Simulation summary

Pt(111) (clean surface), surface Pt atom (bonded to 11 Pt, and to Al of the adsorbate; 2.2 Å below the adsorbate-free surface's top heavy atom; one of 3 alike) beside the adsorbed product of the step AlMe2* → AlMe* + Me* (earlier: AlMe3 monomer dissociates at its bond to Me), adsorbed at a surface density of 0.94 × 10¹⁴ per cm² by r2SCAN on r2SCAN+rVV10 geometries (remark: one Me had left the Al atom beforehand, which the equation doesn't show; the program warned about the relaxation's electronic state; the product may have lower forms) → Bader effective charge of platinum in the ground state -0.17 e, final-state Bader charge of Pt, including the core-hole charge -0.08 e, range of initial-state Pt 4f7/2 core-level shifts among like atoms (max − min) 0.09 eV
the aqueous equilibrium [Ge(H2O)4]²⁺ + C2H4NO2⁻ ⇌ [Ge(C2H5NO2)(OH)(H2O)]⁺ + 2 H2O, ligand, in any protonation state: glycinate by r2SCAN-D4/SMD//B3LYP-D4 with 12 explicit outer waters (remark: the same calculation in ωB97M-V/SMD missed its lab check; the method's mean absolute error on like measurements is 2.9 log units) → log10 of the association constant at 25 °C 12.5
Ru at the coincidence interface of W(001) with TiN(001), one solute atom per 0.80 nm², matched at 8:9 surface cells, rotated by 45°, TiN strained by -0.2% and -0.2% by RPBE (remark: the same calculation in r2SCAN missed its lab check; an idealized interface, with no sites tried inside the TiN) → Rice-Wang embrittlement energy per solute atom, signed negative for embrittlers and positive for cohesion enhancers, solute ending up on the TiN fracture surface 3.72 eV
monoclinic ZrO2, Pd replacing Zr (Pd_{Zr}), total magnetization (μB): 1 for q = -3, 0 for q = -4 by hybrid DFT (HSE06) (remark: it has rearranged away from the named sites; a lower electronic state was found; one vibration describes it poorly; such values missed their lab check) → S (q = -3, from the q = -4 geometry) 80, effective harmonic phonon energy of the q = -3 potential energy curve in the -3/-4 configuration coordinate diagram 20 meV, S (q = -4, from the q = -3 geometry) 70, effective harmonic phonon energy of the q = -4 potential energy curve in the -3/-4 configuration coordinate diagram 22 meV
amorphous mixed oxide of indium, gallium and zinc in the atomic proportions 1:1:2, O atom (bonded to 2 Ga and 1 Zn; 2.86 Å from the defect) at interstitial H (charge -1; as H on metal; nearest metals Ga at 1.7 Å, Zn at 1.8 Å, Zn at 2.3 Å, Ga at 2.4 Å and Ga at 3.5 Å) by DFT (r2SCAN) (remark: such values missed their lab check; a learned potential made the glass; usually not the lowest form at this charge) → C_Q(¹⁷O) 5.37 MHz, electric-field-gradient (EFG) asymmetry η 0.47
4H-SiC (P63mc), Mg on Si's site next to interstitial O, 4H polytype, charge -1, spin 1/2, on the quasi-cubic site of Si, about Cs symmetry, nucleus: Si with 4 C at 1.81 to 1.88 Å, 1.81 Å from the atom with the most spin, mean of 2 alike by r2SCAN on HSE06 geometries (remark: the isotropic part lacks core polarization) → isotropic hyperfine constant a(²⁹Si) 33.2 MHz, axial component b of the ²⁹Si hyperfine tensor (A∥ = a + 2b) 0.92 MHz
elementary step NH3(ads) + F(ads) → NH2(ads) + HF(ads) on tetragonal MoSi2(110) (Mo/Si termination) by harmonic transition-state theory on RPBE//rev-vdW-DF2 → log10 of the forward reaction rate per site in s⁻¹ at unit coverages and 200 °C -1.6, log10 of the forward reaction rate per site in s⁻¹ at unit coverages and 300 °C 0.7, log10 of the forward reaction rate per site in s⁻¹ at unit coverages and 400 °C 2.4, log10 kb (s⁻¹ per site, unit coverages) at 300 °C 10.0
sapphire (Al2O3), Ca–Si defect pair (Ca_{Al}–Si_{Al}), lowest-energy structure taken separately for each charge by DD-r2SCAN (remark: the supercell may bias an open shell's anisotropy; not checked against measurements) → dE_f/dε_∥ ((001) biaxial strain, tension positive, charge state +1, EF = E_VBM) -191 meV/%, minimum ∂E_form/∂ε over orientations, uniaxial tension along [100] with lateral relaxation, charge state +1, Fermi level at Ev -101 meV/%, max. dE_f/dε over orientations (uniaxial stress ∥ [100], tensile ε > 0, q = +1, EF = E_VBM) -45 meV/%
H interstitial near the amorphous Al2O3/bixbyite In2O3(001) interface, 0.4 Å deep in the amorphous Al2O3 measured from interface #2, number of bonds: 1 to O for charge +1 e, 1 to In for charge -1 e by DFT (r2SCAN) (remark: one site in one model; shallow levels aren't counted) → stable charge state across the band gap of bixbyite In2O3 1 e
cubic CaF2, Br replacing F (Br_{F}) by r2SCAN with HSE06 band edges (remark: a further charge may be stable; a charge may not be stable) → lowest stable net charge -1 e
SnS-type SiGeSeTe monolayer in which Si and Te sit on the upper side and Ge and Se on the lower side, relaxed from a polar initial structure by r2SCAN+rVV10 (remark: not checked against measurements; another form is lower than the polar one) → shortest Ge–Se bond length for 5-coordinate Ge 2.61 Å, largest Ge–Se interatomic distance for Ge with 5 neighbours 3.33 Å, Ge-Te bond length (5-coordinated Ge) 2.73 Å, Si-Se bond length (5-coordinated Si) 2.40 Å, shortest Si–Te bond length for 5-coordinate Si 2.71 Å, largest Si–Te interatomic distance for Si with 5 neighbours 3.23 Å
structurally distorted (100)-oriented cubic TaN with a bare surface, C atom (in C12H30N4W; bonded to 3 H and N; one of 4 alike) of reacted W(NtBu)2(NMe2)2 (split into C10H24N3W (on N and Ta) and C2H6N (on Ta)), adsorbed at a surface density of 0.65 × 10¹⁴ per cm² by r2SCAN ΔSCF on r2SCAN+rVV10 geometries (remark: not checked against measurements; the thin slab distorts; the surface is metastable, as it has a lower form; the slab is probably too thin, so it may be 0.4 eV off; other products may be lower) → core-level C 1s binding-energy shift (relative to C bonded to 3 H and N in gaseous W(NtBu)2(NMe2)2, after adding the adsorbate-free surface's work function) -1.69 eV, initial-state part of the C 1s shift (relative to C bonded to 3 H and N in gaseous W(NtBu)2(NMe2)2, after adding the adsorbate-free surface's work function) 0.41 eV, final-state (screening) part of the C 1s shift (relative to C bonded to 3 H and N in gaseous W(NtBu)2(NMe2)2, after adding the adsorbate-free surface's work function) -2.10 eV